Computed values

At the DD-r²SCAN level, the Ta_i defect in α-GaN (spin state with total moment 1 μB for defect charge +2 and 0 μB for defect charge +1, metastable form of the defect at charge +2) (remark: the same atoms are lower as another defect; other motions may carry the capture; such barriers missed their lab check, and real ones can be far lower) shows a Marcus activation energy for hole capture by the defect in charge state +1 of 0.61 eV.

At the DD-r²SCAN level, the Mo_Ga defect in monoclinic Ga2O3 (Ga site type: 6 × O at mean 2.00 Å, spin polarization 0 μB at q = +3 and 1 μB at q = +2, metastable minimum used for q = +3) (remark: such barriers missed their lab check, and real ones can be far lower) shows a Marcus electron-capture barrier, q = +3 of 1.62 eV.

According to r2SCAN meta-GGA, the (v_Zn–Al_Ga) defect complex in ZnGaInO4 (space group P2/m) (cation-ordered structure, total magnetic moment 0 μB for q = 0 and 1 μB for q = -1, metastable configuration at q = 0) (remark: one charge is never the lowest (negative U); may be a broken-symmetry spin state; from an extrapolated curve; such barriers missed their lab check, and real ones can be far lower) has a Marcus electron-capture barrier, q = 0 of 1.44 eV, a classical barrier for hole capture at charge state -1 (configuration-coordinate diagram) of 0.04 eV and a Marcus activation energy for hole capture by the defect in charge state -1 of 0.04 eV.

According to r2SCAN meta-GGA, the (C_N–B_Si) defect complex in β-Si3N4 (space group P6_3/m) (3-coordinate N site, mean N–Si bond length 1.73 Å, spin-only moments 1 μB (charge +1) and 0 μB (charge 0)) (remark: other motions may carry the capture; from an extrapolated curve; such barriers missed their lab check, and real ones can be far lower) has a Marcus electron-capture barrier, q = +1 of 1.12 eV.

According to r2SCAN meta-GGA, S on O's site next to Zr on Si's site in alpha-quartz SiO2 (space group P3221) (net spin 1 μB at charge +3 and 0 μB at charge +2, in a metastable form at charge +3) (remark: it has rearranged away from the named sites; an unsure charge correction; one charge would lose its carrier to a band; from an extrapolated curve; such barriers missed their lab check, and real ones can be far lower) has a Marcus activation energy for hole capture by the defect in charge state +2 of 0.73 eV.

According to r2SCAN meta-GGA, the C_O defect in ZrHfO4 (space group Pc) (O site, 2 Hf + 2 Zr neighbours at a mean 2.19 Å, net moment 0 μB at charge +2 and 1 μB at charge +1, metastable form at charge +1) (remark: it has rearranged away from the named sites; one charge is never the lowest (negative U); the host also self-traps holes; from an extrapolated curve; such barriers missed their lab check, and real ones can be far lower) has a Marcus activation energy for hole capture by the defect in charge state +1 of 1.78 eV.

At the r2SCAN meta-GGA level, the Al_As defect in zinc-blende AlAs (total magnetic moment 0 μB for q = +4 and 1 μB for q = +3) (remark: one charge is never the lowest (negative U); one charge would lose its carrier to a band; such barriers missed their lab check, and real ones can be far lower) shows a Marcus electron-capture barrier, q = +4 of 1.19 eV, a classical barrier for hole capture at charge state +3 (configuration-coordinate diagram) of 0.14 eV and a Marcus activation energy for hole capture by the defect in charge state +3 of 0.13 eV.

At the r2SCAN meta-GGA level, the H_i defect in c-BN (total magnetic moment 0 μB for q = +1 and 1 μB for q = 0) (remark: such barriers missed their lab check, and real ones can be far lower) shows a Marcus electron-capture barrier, q = +1 of 0.26 eV and a Marcus activation energy for hole capture by the defect in charge state 0 of 1.75 eV.

At the HSE06 hybrid DFT level, the Cl_O defect in Cu2O (space group Pn-3m) (spin state with total moment 1 μB for defect charge 0 and 0 μB for defect charge -1, metastable form of the defect at charge 0) (remark: it has rearranged away from the named sites; one charge is never the lowest (negative U); one vibration describes it poorly; such barriers missed their lab check, and real ones can be far lower) shows a Marcus electron-capture barrier, q = 0 of 1.19 eV and a Marcus activation energy for hole capture by the defect in charge state -1 of 0.22 eV.

According to r2SCAN meta-GGA, the Zr_Ga defect in zinc-blende GaAs (total magnetic moment 0 μB for q = +1 and 1 μB for q = 0) (remark: such barriers missed their lab check, and real ones can be far lower) has a Marcus electron-capture barrier, q = +1 of 0.00 eV, a classical barrier for hole capture at charge state 0 (configuration-coordinate diagram) of 2.21 eV and a Marcus activation energy for hole capture by the defect in charge state 0 of 2.10 eV.

At the HSE06 hybrid DFT level, the Sb_Cd defect in zinc-blende CdTe (space group F-43m) (total magnetic moment 1 μB for q = +2 and 0 μB for q = +1) (remark: such barriers missed their lab check, and real ones can be far lower) shows a Marcus electron-capture barrier, q = +2 of 1.67 eV, a classical barrier for hole capture at charge state +1 (configuration-coordinate diagram) of 0.02 eV and a Marcus activation energy for hole capture by the defect in charge state +1 of 0.02 eV.

According to r2SCAN meta-GGA, the Au_In defect in bixbyite In2O3 (space group Ia-3) (In site type: 6 × O at mean 2.19 Å, spin polarization 1 μB at q = +1 and 0 μB at q = 0, metastable minimum used for q = +1) (remark: one charge is never the lowest (negative U); such barriers missed their lab check, and real ones can be far lower) has a Marcus electron-capture barrier, q = +1 of 0.01 eV.